First-principles data

| Crystal | Space group | Case | Theory | Result |
|---|---|---|---|---|
| MgGa2Te2Se2 | P1 | at 300 K | r2SCAN+rVV10 | κL 5.2 W/m·K; lattice thermal conductivity κ_pure of isotopically pure material 5.4 W/m·K; polycrystalline lattice thermal conductivity (100 nm grain size) 2.8 W/m·K; lattice heat diffusivity 3.8 mm²/s; isochoric heat capacity per unit volume 1.37 MJ/(m³ K); specific-heat-weighted anharmonic phonon linewidth in percent of frequency 0.88 |
| ZnCoGeO₄ | P4₁22 | at 300 K | r2SCAN+U | κL 17 W/m·K; lattice thermal conductivity κ_pure of isotopically pure material 17 W/m·K; polycrystalline lattice thermal conductivity (100 nm grain size) 7.1 W/m·K; lattice heat diffusivity 5.6 mm²/s; isochoric heat capacity per unit volume 3.00 MJ/(m³ K); specific-heat-weighted anharmonic phonon linewidth in percent of frequency 1.4 |
| CuAl₃P₂Se₂ | P4̄m2 | at 300 K | r2SCAN | κL 9.3 W/m·K; lattice thermal conductivity κ_pure of isotopically pure material 9.5 W/m·K; polycrystalline lattice thermal conductivity (100 nm grain size) 4.9 W/m·K; lattice heat diffusivity 5.4 mm²/s; isochoric heat capacity per unit volume 1.71 MJ/(m³ K); specific-heat-weighted anharmonic phonon linewidth in percent of frequency 1.1 |
| GeRuTe | P2₁/c | at 600 K | r2SCAN | κL 6.7 W/m·K; lattice thermal conductivity κ_pure of isotopically pure material 7.0 W/m·K; polycrystalline lattice thermal conductivity (100 nm grain size) 4.8 W/m·K; lattice heat diffusivity 3.2 mm²/s; isochoric heat capacity per unit volume 2.10 MJ/(m³ K); specific-heat-weighted anharmonic phonon linewidth in percent of frequency 0.91 |
| Rb₂TiP₂ | Ibam | at 300 K | r2SCAN+rVV10 | κL 2.0 W/m·K; lattice thermal conductivity κ_pure of isotopically pure material 2.0 W/m·K; polycrystalline lattice thermal conductivity (100 nm grain size) 1.7 W/m·K; lattice heat diffusivity 1.6 mm²/s; isochoric heat capacity per unit volume 1.23 MJ/(m³ K); specific-heat-weighted anharmonic phonon linewidth in percent of frequency 3.1 |
| Ca₂PtO₄ | Pbam | at 300 K | r2SCAN | κL 17 W/m·K; lattice thermal conductivity κ_pure of isotopically pure material 17 W/m·K; polycrystalline lattice thermal conductivity (100 nm grain size) 10 W/m·K; lattice heat diffusivity 6.4 mm²/s; isochoric heat capacity per unit volume 2.58 MJ/(m³ K); specific-heat-weighted anharmonic phonon linewidth in percent of frequency 1.1 |
| InAsSe | Pnma | at 600 K | r2SCAN+rVV10 | lattice thermal conductivity (κl) along [100] 2.0 W/m·K; κL along b 4.9 W/m·K; κph ∥ c 0.46 W/m·K |
| Mg₂TaN₃ | Cmc2₁ | at 600 K | r2SCAN | κL 15 W/m·K; lattice thermal conductivity κ_pure of isotopically pure material 15 W/m·K; polycrystalline lattice thermal conductivity (100 nm grain size) 8.5 W/m·K; lattice heat diffusivity 5.3 mm²/s; isochoric heat capacity per unit volume 2.85 MJ/(m³ K); specific-heat-weighted anharmonic phonon linewidth in percent of frequency 1.4 |
| Mg2GaVO6 | R3 | at 600 K | r2SCAN | κL 2.3 W/m·K; lattice thermal conductivity κ_pure of isotopically pure material 2.3 W/m·K; polycrystalline lattice thermal conductivity (100 nm grain size) 2.1 W/m·K; lattice heat diffusivity 0.60 mm²/s; isochoric heat capacity per unit volume 3.80 MJ/(m³ K); specific-heat-weighted anharmonic phonon linewidth in percent of frequency 6.5 |
| Ba₃(BO₃)As | P6₃/mmc | at 300 K | r2SCAN | κL 1.6 W/m·K; lattice thermal conductivity κ_pure of isotopically pure material 1.7 W/m·K; polycrystalline lattice thermal conductivity (100 nm grain size) 1.2 W/m·K; lattice heat diffusivity 1.1 mm²/s; isochoric heat capacity per unit volume 1.44 MJ/(m³ K); specific-heat-weighted anharmonic phonon linewidth in percent of frequency 3.7 |
| Sc₂TeS₂ | Immm | at 300 K | r2SCAN+rVV10 | lattice thermal conductivity (κl) along [100] 7.8 W/m·K; κL along b 8.0 W/m·K; κph ∥ c 5.6 W/m·K |
| CrTaO₄ (chromium tantalate) | I4₁md | at 300 K | r2SCAN+U | κL 16 W/m·K; lattice thermal conductivity κ_pure of isotopically pure material 16 W/m·K; polycrystalline lattice thermal conductivity (100 nm grain size) 8.2 W/m·K; lattice heat diffusivity 5.6 mm²/s; isochoric heat capacity per unit volume 2.78 MJ/(m³ K); specific-heat-weighted anharmonic phonon linewidth in percent of frequency 1.2 |
| CoFeS₂ | Aem2 | at 600 K | r2SCAN+rVV10 | lattice thermal conductivity (κl) along [100] 5.2 W/m·K; κL along b 5.1 W/m·K; κph ∥ c 1.1 W/m·K |
| orthorhombic lanthanum gallate | - | at 300 K | r2SCAN | κL 4.8 W/m·K; lattice thermal conductivity κ_pure of isotopically pure material 4.8 W/m·K; polycrystalline lattice thermal conductivity (100 nm grain size) 3.5 W/m·K; lattice heat diffusivity 1.7 mm²/s; isochoric heat capacity per unit volume 2.84 MJ/(m³ K); specific-heat-weighted anharmonic phonon linewidth in percent of frequency 3.0 |
| Eu₂BrClF₂ | P4mm | at 600 K | r2SCAN | lattice thermal conductivity (κl) along [100] 1.3 W/m·K; κL along b 1.3 W/m·K; κph ∥ c 0.64 W/m·K |
| Sr₂Ni(BO₃)₂ | C2/m | at 300 K | r2SCAN+U | κL 3.9 W/m·K; lattice thermal conductivity κ_pure of isotopically pure material 4.0 W/m·K; polycrystalline lattice thermal conductivity (100 nm grain size) 3.1 W/m·K; lattice heat diffusivity 1.5 mm²/s; isochoric heat capacity per unit volume 2.53 MJ/(m³ K); specific-heat-weighted anharmonic phonon linewidth in percent of frequency 2.3 |